DFT results

delafossite AgAlO₂ in R3̄m, no. 166, Au substituting for Ag, 1 out of 7
functional: r²SCAN
cell parameter a: 2.882 Å
c-axis lattice parameter: 18.38 Å
⟨dNN⟩ (dopant site, 2-fold coordination): 2.059 Å
ΔV_atom/V_atom: 0.207 %